1. CoCu (space group #187), -2.4% (11-20) biaxial strain, out-of-plane dimension fixed: DFT (r2SCAN) density of states within about 0.2 eV of the Fermi level 0.601 states/eV per atom, mean Fermi velocity 4.839 10⁵ m/s, spin polarisation near the Fermi level -54.90 %, largest spin moment on one atom 1.893 μB
2. RuIrO4 (space group #65), (010) plane strained biaxially by -1.6%: DFT (PBEsol) density of states within about 0.2 eV of the Fermi level 0.455 states/eV per atom, energy relative to the unstrained cell 12.96 meV/atom, mean in-plane stress, positive in tension -12.54 GPa
3. CuHfF6 (space group #2), under +4.5% shear between [100] and [010]: DFT (PBEsol) density of states within about 0.2 eV of the Fermi level 0.818 states/eV per atom, energy relative to the unstrained cell 3.149 meV/atom
4. NaCl-type SnSb, uniaxial strain ∥ [001]: -0.5%: DFT (PBEsol) density of states within about 0.2 eV of the Fermi level 0.443 states/eV per atom, mean Fermi velocity 13.63 10⁵ m/s, energy relative to the unstrained cell 0.329 meV/atom, uniaxial stress, positive in tension -0.742 GPa
5. InCu3O2 (space group #166): DFT (LDA) density of states within about 0.2 eV of the Fermi level 0.087 states/eV per atom
6. MoWSe6 (space group P4mm): DFT (PBEsol) (remark: doubtful) density of states within about 0.2 eV of the Fermi level 0.322 states/eV per atom
7. PdNb2S6, two-dimensional crystal: DFT (LDA) density of states within about 0.2 eV of the Fermi level 0.164 states/eV per atom
8. PaIr3 (space group Pm-3m): DFT (r2SCAN) density of states within about 0.2 eV of the Fermi level 0.444 states/eV per atom, mean Fermi velocity 6.599 10⁵ m/s
9. CeN (space group #225): DFT (PBE) (remark: doubtful) density of states within about 0.2 eV of the Fermi level 1.496 states/eV per atom
10. CoPt3Al6 (space group #156), +2.4% (0001) biaxial strain, out-of-plane dimension fixed: DFT (PBEsol) density of states within about 0.2 eV of the Fermi level 0.346 states/eV per atom, energy relative to the unstrained cell 18.77 meV/atom, mean in-plane stress, positive in tension 7.745 GPa
11. PtNiGeSi (space group #31), uniaxial strain ∥ [010]: +1.5%: DFT (PBEsol) density of states within about 0.2 eV of the Fermi level 0.297 states/eV per atom, energy relative to the unstrained cell 0.853 meV/atom, uniaxial stress, positive in tension 1.535 GPa
12. Ta3Nb3Ge2 (space group #155), uniaxial strain ∥ [0001]: +1.5%: DFT (r2SCAN) density of states within about 0.2 eV of the Fermi level 1.129 states/eV per atom